Computed values

| Crystal | Symmetry | lab value | Method | Result |
|---|---|---|---|---|
| PtGeS | Pca21 | - | r²SCAN+rVV10 | electron density-of-states effective mass 0.68 m_0; electron effective mass in the lightest direction 0.22 m_0; largest principal value of the conduction-band effective mass tensor 0.38 m_0; CB to CB+1 separation ΔE at the CBM k-point 0.66 eV; hole DOS mass 1.21 m_0; mh* along the lightest direction 0.31 m_0 |
| Pb3GeTe4 | R3m | - | r²SCAN+rVV10 | electron density-of-states effective mass 0.30 m_0; electron effective mass in the lightest direction 0.27 m_0; largest principal value of the conduction-band effective mass tensor 0.37 m_0; CB to CB+1 separation ΔE at the CBM k-point 0.24 eV; hole DOS mass 0.61 m_0; mh* along the lightest direction 0.41 m_0 |
| CuPt-type InGaP2 | - | InGaP2 (partially ordered, R3m): electron mass 0.08 m_e (film, from linear shift of interface free-electron to acceptor line in GaAs/InGaP2 heterostructure, magneto-photoluminescence) | r²SCAN+rVV10 | electron density-of-states effective mass 0.12 m_0; electron effective mass in the lightest direction 0.11 m_0; largest principal value of the conduction-band effective mass tensor 0.20 m_0; CB to CB+1 separation ΔE at the CBM k-point 1.00 eV; hole DOS mass 1.01 m_0; mh* along the lightest direction 0.30 m_0 |
| MgIn2Te3I2 | P3m1, no. 156 | - | r²SCAN+rVV10 | electron density-of-states effective mass 1.41 m_0; electron effective mass in the lightest direction 0.40 m_0; largest principal value of the conduction-band effective mass tensor 2.48 m_0; CB to CB+1 separation ΔE at the CBM k-point 0.45 eV; hole DOS mass 4.06 m_0; mh* along the lightest direction 0.41 m_0 |
| Ba2CdAs2 | Cmc21, no. 36 | - | r²SCAN+rVV10 | electron density-of-states effective mass 0.18 m_0; electron effective mass in the lightest direction 0.16 m_0; largest principal value of the conduction-band effective mass tensor 0.24 m_0; CB to CB+1 separation ΔE at the CBM k-point 0.89 eV; hole DOS mass 0.54 m_0; mh* along the lightest direction 0.24 m_0 |
| InAlO3 | R3c, no. 161 | - | r2SCAN meta-GGA | electron density-of-states effective mass 0.32 m_0; electron effective mass in the lightest direction 0.31 m_0; largest principal value of the conduction-band effective mass tensor 0.35 m_0; CB to CB+1 separation ΔE at the CBM k-point 2.14 eV; hole DOS mass 7.54 m_0; mh* along the lightest direction 2.45 m_0 |
| Ba2Cd2As3 | C2/m, no. 12 | - | r²SCAN+rVV10 | electron density-of-states effective mass 0.41 m_0; electron effective mass in the lightest direction 0.21 m_0; largest principal value of the conduction-band effective mass tensor 1.97 m_0; CB to CB+1 separation ΔE at the CBM k-point 0.49 eV; hole DOS mass 1.10 m_0; mh* along the lightest direction 0.19 m_0 |
| LiYPdSn | F-43m, no. 216 | - | r²SCAN+rVV10 | electron density-of-states effective mass 3.74 m_0; electron effective mass in the lightest direction 0.60 m_0; largest principal value of the conduction-band effective mass tensor 0.60 m_0; CB to CB+1 separation ΔE at the CBM k-point 2.10 eV; hole DOS mass 1.44 m_0; mh* along the lightest direction 0.26 m_0 |
| Cd6Se5Br2 | I-4m2, no. 119 | - | r²SCAN+D4 | electron density-of-states effective mass 0.16 m_0; smallest splitting between the lowest and next conduction bands near the conduction band minimum 0.92 eV; electron effective mass in the lightest direction 0.15 m_0; largest principal value of the conduction-band effective mass tensor 0.21 m_0; CB to CB+1 separation ΔE at the CBM k-point 1.13 eV; hole DOS mass 2.23 m_0 |
| ScI3 | P63/mmc | - | r²SCAN+D4 | electron density-of-states effective mass 1.74 m_0; smallest splitting between the lowest and next conduction bands near the conduction band minimum 0.02 eV; electron effective mass in the lightest direction 0.40 m_0; largest principal value of the conduction-band effective mass tensor 5.09 m_0; CB to CB+1 separation ΔE at the CBM k-point 0.19 eV; hole DOS mass 2.31 m_0 |
| LiPH2Se2 | C2/m, no. 12 | - | r²SCAN+D4 | electron density-of-states effective mass 0.62 m_0; smallest splitting between the lowest and next conduction bands near the conduction band minimum 1.09 eV; electron effective mass in the lightest direction 0.27 m_0; largest principal value of the conduction-band effective mass tensor 1.22 m_0; CB to CB+1 separation ΔE at the CBM k-point 1.19 eV; hole DOS mass 1.93 m_0 |
| CuTe2I | P21/c, no. 14 | - | r²SCAN+rVV10 | electron density-of-states effective mass 1.47 m_0; electron effective mass in the lightest direction 0.72 m_0; largest principal value of the conduction-band effective mass tensor 3.52 m_0; CB to CB+1 separation ΔE at the CBM k-point 0.55 eV; hole DOS mass 5.30 m_0; mh* along the lightest direction 1.09 m_0 |